Compound, Symmetry, Method, Result
MgHf2, No. 164, r2SCAN+rVV10, calculated band gap 0.00 eV
NaTa(BO3)2, R-3, DFT (r2SCAN), formation energy -2.74 eV per atom
Zn3SbI3, No. 160, hybrid DFT (HSE06), calculated band gap 2.03 eV
Li3VO4, No. 62, DFT (r2SCAN), formation energy -2.55 eV per atom